monoclinic P21/c Hf0.5Zr0.5O2 doped with 6.25% Ti on the cation sites, epitaxially strained to the (001) plane of the polar phase at -1% biaxial strain, in its own lowest-energy orientation, single Hf15Zr15Ti2O64 SQS; r2SCAN+rVV10; mean Bader charge of Ti 2.35 e; mean Bader charge of Hf 2.72 e; mean Bader charge of Zr 2.68 e; mean Bader charge of O -1.34 e
tetragonal polymorph of ZrO2 (P42/nmc) with titanium replacing 6.25% of the host cations, epitaxially strained to the (001) plane of the polar phase at -2% biaxial strain, in its own lowest-energy orientation, single Zr30Ti2O64 SQS; r2SCAN+rVV10; mean Bader charge of Ti 2.33 e; mean Bader charge of Zr 2.69 e; mean Bader charge of O -1.33 e